{"compound": "ZrNbC2", "space_group": "R-3m", "system": "(11-20) surface, 4.8 Å film", "method": "GGA-PBE", "remark": "doubtful: it includes the strain energy of another functional's geometry", "γ_surf [J/m2]": 3.22}